Calculated properties

formula, space group, case, functional, result
intermetallic HfZr2 (311) surface, Cmcm, -, r²SCAN, specific surface energy 1.8 J/m^2
magnesium platinum bismuth antimonide (Mg3Pt3Bi2Sb), P3m1, -, r²SCAN, volume 22 Å³ per atom
NiFe2As2Te4, P21/c, (100) surface, r²SCAN+rVV10, specific surface energy 0.5 J/m^2
L12 Pt3Y (111) surface, -, -, PBE, electron work function 4.4 eV